Computed values

beta-gallium sesquioxide (space group C2/m), complex of Cl on the O site and Zn on the Ga site, ground-state configuration in each charge state
functional: HSE
remark: the supercell may bias an open shell's anisotropy; not checked against measurements
E_f(strained) − E_f(unstrained) for q = +1 at EF = E_VBM, hydrostatic ΔV/V0 = -1.5%: 225 meV
E_f(strained) − E_f(unstrained) for q = +1 at EF = E_VBM, hydrostatic ΔV/V0 = +1.5%: -221 meV
change in defect formation energy at +2% biaxial strain in the (001) plane for charge state +1, with the Fermi level at the VBM: -367 meV
ΔE^f (q = +1, EF = Ev, σ ∥ [100], ε = -1%): 63 meV
ΔE^f (q = +1, EF = Ev, σ ∥ [100], ε = +1%): -62 meV

hexagonal TaSi2 (tantalum disilicide) (space group P6222), complex of an interstitial H atom and a Ta vacancy defect
functional: r²SCAN
remark: not checked against measurements
relative formation energy of H (most stable site = 0) under extreme Ta-rich conditions, at which a native defect forms at no energy cost: 3.73 eV
relative formation energy of H (most stable site = 0) under extreme Si-rich conditions, at which a native defect forms at no energy cost: 0.00 eV
relative formation energy of H (most stable site = 0) at chemical potentials midway between the two limits: 1.52 eV

reaction Mo(PhMe)2* + O* → Mo(cyclo[C(CH2)CHCHCHCHCH])(PhMe)* + OH* on Mo(110) precovered with 9.1 O per nm², 1.75 nm² of surface per periodic cell
functional: harmonic transition-state theory on rev-vdW-DF2
remark: this method missed its lab check on clean surfaces' barriers; includes a transfer of charge that depends on the cell, and is probably overstated; the barrier may be too high, as the path starts above the reactants' lowest state; may be too fast, as any rise to the separated fragments isn't counted
log10 of the forward rate constant in s⁻¹ at 200 °C, per site at unit coverages: -4.1
log10 of the forward rate constant in s⁻¹ at 300 °C, per site at unit coverages: -1.3
log10 of the forward rate constant in s⁻¹ at 400 °C, per site at unit coverages: 0.6

baddeleyite (zirconium(IV) oxide), Ta on the Zr site, charge 0, spin 1/2, about C1 symmetry, nucleus: O with 1 Ta at 2.01 Å and 2 Zr at 2.10 to 2.16 Å, 2.01 Å from the atom with the most spin
functional: r2SCAN on HSE06 geometries
¹⁷O nuclear quadrupole coupling e²Qq/h: -1.37 MHz
net unpaired spin inside the atomic Voronoi polyhedron: 0.024 electrons

Zn diffusion along the Σ11 (113)[1-10] symmetric tilt grain boundary in fcc Ir
functional: r²SCAN
remark: this method missed its lab check
energy change on segregation from the lowest-energy site in bulk Ir (negative if energetically favourable): -0.24 eV

single Ge adatom on a MoTe2 monolayer
functional: GGA-PBEsol
remark: the same calculation in r2SCAN+rVV10 missed its lab check on barriers; the search for paths was incomplete; assumes that the spin changes freely along the path; functionals disagree on its spin
ΔE_hop, easy direction: 0.071 eV

SiHI2 adsorbed on Si-terminated NbSi2(10-12) precovered with 5.2 I per nm², 1.53 nm² of surface per periodic cell
functional: optB88-vdW//rev-vdW-DF2
remark: the same calculation in rev-vdW-DF2 missed its lab check on clean surfaces; the surface itself rearranges; an adsorbed state may be short-lived
ΔΔE_ads vs. clean surface (positive = weaker binding): 0.54 eV

tin-doped P6₃mc AlN with 1.39% substitution on the aluminum sublattice (6.7×10²⁰ dopant atoms/cm³), neutral dopants in a periodic supercell, undoped r2SCAN lattice parameters, without SOC
functional: TASK on r2SCAN geometries
remark: not checked against measurements
mean energy of the majority-spin Sn p level in the conduction band (above the valence band edge): 6.10 eV
bottom of the majority-spin Sn p level in the conduction band (above the valence band edge): 5.97 eV
top of the majority-spin Sn p level in the conduction band (above the valence band edge): 6.16 eV
filling of the majority-spin Sn p level in the conduction band: 0.0 %
share on Sn of the majority-spin Sn p level in the conduction band: 37 %

Nb diffusing along the (11-21)[1-100] STGB of hcp Ru
functional: RPBE
remark: the same calculation in r2SCAN missed its lab check
activation energy for diffusion along [1-100] (including any defect formation energy): 3.00 eV
activation energy for diffusion along [11-2-6] (including any defect formation energy): 3.00 eV
activation energy difference relative to bulk diffusion, along the easiest direction: -1.72 eV
Ea,gb(min) − Ea,bulk + ΔE_seg: -2.04 eV

ZrF4(s) (space group C2/c), etch reaction ZrF4(s) + N2H4(g) → ZrF4(N2H4)(g)
functional: ωB97M-V//r2SCAN+rVV10
remark: only r2SCAN+rVV10 has a lab check's verdict
energy of the overall reaction per atom removed: 1.54 eV

bare Pt(111), surface Pt atom (bonded to H and 9 Pt; level with the adsorbate-free surface's top heavy atom; one of 4 alike) beside the adsorbed product of the step H2 → H* + H* (H2 dissociates at a bond to H), coverage 0.94 per nm²
functional: RPBE ΔSCF on r2SCAN+rVV10 geometries
remark: the program warned about the relaxation's electronic state; the product may have lower forms
Pt 4f7/2 binding energy (referenced to the Fermi level, calibrated to one measured line): 70.83 eV
ΔBE(Pt 4f7/2) vs. the substrate peak: -0.23 eV

interstitial H near the Si3N4/Si(111) interface, 1.3 Å into the amorphous Si3N4 from interface 2, bonded to 1 N at charge +1, bonded to 1 N at charge -1, Fermi level at the VBM of Si, against H2 molecules
functional: HSE
remark: one site in one model; its rebonding leaves an atom further out short of a bond; the H stays a proton, with its electrons on the stack's own atoms; not converged with the cell's size; not checked against measurements
formation energy for a defect charge of -1: 1.60 eV

amorphous SiO2 with 4.1 OH/nm², band of the wag of CH2 bonded to two C (one mode per cell) at the reacting site before the step O-H* + O-Si(nPr)Cl2* → (O)2Si(nPr)Cl* + HCl (earlier: Si(nPr)Cl3 binds at O-H and loses Cl as HCl), cell covering 1.5 square nanometres
functional: GGA-PBEsol
remark: not checked against measurements; one small patch, and a learned potential made the glass
infrared intensity per cell for polarization perpendicular to the surface: 0.1 km/mol

diamond(100)-(2×1) surface with H on both atoms of every dimer, one each, following adsorption of 4.0 HF per nm², simulation cell with a 1.01 nm² cross-section parallel to the surface
functional: RPBE//r2SCAN+rVV10
remark: a rebuilt layer, which a real surface needn't reach; r2SCAN+rVV10 missed its lab check on level shifts
change in vacuum level on surface modification, aligned to the potential in the slab interior: 0.81 eV

beta-trisilicon tetranitride, Ir on the Si site, charge -1, spin 1, about Cs symmetry, nucleus: Si with 4 N at 1.66 to 1.75 Å, 3.06 Å from the atom with the most spin, mean of 2 alike
functional: PBEsol on HSE06 geometries
remark: the ground state is unsure; the isotropic part lacks core polarization
A_iso(²⁹Si): -14.7 MHz
b(²⁹Si) (A∥ = a + 2b): -0.76 MHz

gaseous FeCpMe(CO)2⁺, doublet, cation of: dicarbonyl(cyclopentadienyl)(methyl)iron
functional: ωB97X-D3(BJ)
Hirshfeld ρ_spin(Cp): -0.02
Hirshfeld spin population on the methyl ligand: 0.00
lowest Hirshfeld spin population among the carbonyl ligands: -0.02
highest spin population of a single coordinated CO from Hirshfeld analysis: 0.01